First-principles data

| Formula | Symmetry | Theory | Result |
|---|---|---|---|
| PtZr3 | Pm-3n | r²SCAN | formation enthalpy -0.60 eV/atom |
| K3Ni4O8 | R-3m | r2SCAN+rVV10 | crystal density 4.51 g/cc; formation energy with respect to competing phases 59 meV/atom; cohesive energy 4.31 eV/atom; density of states at the Fermi level 0.26 per eV per atom |
| PtMnCl6 | R-3 | r²SCAN | crystal density 4.35 g/cc; cohesive energy 3.03 eV/atom |
| KRe3O2N4 | Amm2 | r2SCAN+rVV10 | shear elastic modulus 54 GPa; Young's modulus of elasticity 139 GPa |